Computed values

When stumpflite (PtSb) is calculated with r²SCAN, the mass density is 12.59 g/cm3, the decomposition energy ΔE$_{d}$ (compound minus competing phases) is 7 meV atom⁻¹, the energy of cohesion is 4.54 eV/atom and the DOS(E$_{F}$) is 0.45 per eV per atom. When Lu$_{2}$NiSn$_{6}$ in Cmmm is calculated with r2SCAN+rVV10, the solar absorptance of a flat surface is 37 %, the −ε′/ε″ (633 nm) is 0.23, the reflectivity at 633 nm is 62 %, the T$_{vis}$ (daylight, 10 nm thick film) is 19 %, the ΔR between polarizations at 633 nm is 3 points and the ⟨ε$_{2}$^inter⟩ (λ = 800–2500 nm) is 41.2. When Co3O4 in Fd-3m is calculated with r2SCAN+U, the theoretical direct gap E$_{g}$^dir is 2.47 eV. We ran linear response in PBEsol on TiTe in P4/nmm and found that its dimensionless e-ph coupling constant is 0.31. We ran r²SCAN on Pd$_{4}$Be$_{3}$Al in Im$\bar{3}$m and found that its mass density is 8.27 g/cm3, its energy of cohesion is 4.53 eV/atom and its DOS(E$_{F}$) is 0.376 per eV per atom. When Zn(SeCN)$_{2}$ in P2$_{1}$2$_{1}$2$_{1}$ is calculated with r²SCAN, the optical dielectric constant is 3.06, the lowest zone-center optical phonon frequency is 27 cm^-1 and the highest Γ-point phonon frequency including LO–TO splitting is 2203 cm^-1. We ran r²SCAN on ZnGa2SiN4 in I-42m and found that its hole effective mass in the heaviest direction is 1.83 m₀, its splitting between the top two valence bands at the VBM is 0.99 eV, its minimum interband spacing to the next-higher band over near-edge electron states is 0.85 eV and its smallest energy separation to the next band among states near the valence band maximum is 0.09 eV. When SrCl$_{2}$ in Pnma is calculated with r2SCAN+rVV10, the formation energy per atom is -2.90 eV/atom. Experimentally, SrCl2 (Fm-3m) has a formation enthalpy of -2.862 eV/atom (298 K). When AuCu3-type ThSn3 in Pm-3m is calculated with PBEsol with the coupling to phonons, the electronic specific heat coefficient γ is 11.39 mJ/(mol K²). We ran DD-r2SCANH with spin-orbit coupling on CsSrBiO$_{3}$ in P$\bar{3}$m1 and found that its E$_{g}$^dir − E$_{g}$ (DD-r2SCANH) is 0.18 eV. We ran r2SCAN, of the electrons alone, at long wavelengths on Ba$_{5}$Ga$_{2}$Se$_{8}$ in Cmce and found that its linear birefringence is 0.061 and its optical index n is 2.386. When CdZn(SeCN)$_{4}$ in P1 is calculated with r²SCAN, the optical dielectric constant is 3.10, the lowest zone-center optical phonon frequency is 25 cm^-1 and the highest Γ-point phonon frequency including LO–TO splitting is 2191 cm^-1.